Simulation summary

Crystal & Space group & System & Functional & Remark & Result \\
\hline
ordered Cd$_{0.25}$Zn$_{0.75}$S$_{0.5}$Se$_{0.5}$ & Pmm2, orthorhombic & - & Stillinger-Weber (force field) & - & volume 22 Å³ per atom \\
Cr2GaC MAX phase & P63/mmc & -2% biaxial strain in the (0001) plane & DFT (r2SCAN) & - & volume 11 Å³ per atom \\
Pb4H6Cl10Si4 & P-1 & - & DFT (LDA) & - & mean electron mass 1.11 electron masses \\
KCO$_{2}$H & Cmcm, orthorhombic & - & mBJ & - & onset of strong absorption (10 per μm) 7.357 eV; reflectance at 589 nm 2.908 %; refractive index at 589 nm 1.411; extinction coefficient at 589 nm 0.000; refractive index at 193 nm 1.570; extinction coefficient at 193 nm 0.000 \\
intermetallic Ni$_{7}$Sn & P-6m2, hexagonal & (0001) plane strained biaxially by -3.6% & SCAN+rVV10 & - & computed band gap 0.0 eV \\
magnesium aluminum phosphide (Mg$_{3}$Al$_{2}$P$_{4}$) & C2/c, monoclinic & - & DFT (PBEsol) & - & hole mass (harmonic mean over directions) 0.418 m_e; shear modulus (Hill average) 29.64 GPa; Young's modulus (Hill average) 76.42 GPa; Poisson's ratio (Hill average) 0.289; longitudinal speed of sound in a polycrystal 6.498 km/s \\
MoNb$_{3}$C$_{2}$N$_{2}$ & P3m1, trigonal & - & DFT (r2SCAN) & - & lattice constant a 2.994 Å; lattice constant c 11.02 Å; density 8.280 g/cm³; mean distance to the nearest neighbour 2.180 Å \\
Sn$_{3}$NO$_{4}$F$_{3}$ & R3, rhombohedral & - & DFT (r2SCAN) & - & volume 17 Å³ per atom \\
HfPt2Se6 & C2/m & - & rev-vdW-DF2 & - & hole mass (harmonic mean over directions) 0.509 m_e \\
Cs2Te3 & Cmc21 & -1% uniaxial strain along [100] & SCAN & - & hole mass (harmonic mean over directions) 1.203 m_e \\
intermetallic MgHf$_{2}$Ni$_{9}$ & P4/mmm, tetragonal & (001) plane strained biaxially by +2.4% & DFT (r2SCAN) & - & lattice constant a 3.756 Å; lattice constant c 10.63 Å; density 10.07 g/cm³; mean distance to the nearest neighbour 2.567 Å; shortest distance from Ni to its first shell of neighbours 2.542 Å; longest distance from Ni to its first shell of neighbours 2.656 Å \\
intermetallic Mn$_{4}$FeNi$_{3}$ & Pmmm, orthorhombic & uniaxial strain ∥ [010]: +1% & SevenNet-0 (machine-learned potential) & - & volume 12 Å³ per atom \\
GaSCl & R3m, rhombohedral & - & PET-MAD-S 1.6+D3(BJ) (machine-learned potential) & - & energy of formation -1.1 eV per atom \\
SnSb$_{4}$Se$_{7}$ & P-3m1, trigonal & - & rev-vdW-DF2 & without LO-TO splitting & top optical phonon 199 cm⁻¹ \\
C$_{6}$H$_{5}$NO$_{3}$ & P2$_{1}$/m, monoclinic & under 1 GPa pressure & HSE06+D3 & - & computed smallest direct gap 3.975 eV; hole mass (harmonic mean over directions) 2.036 m_e \\
ordered In$_{0.75}$Al$_{0.25}$P$_{0.5}$As$_{0.5}$ & P3m1, trigonal & - & DFT (PBEsol) & - & shear modulus (Hill average) 30.82 GPa; Young's modulus (Hill average) 79.77 GPa; elastic constant C11 108.3 GPa; elastic constant C12 46.46 GPa; elastic constant C13 35.61 GPa \\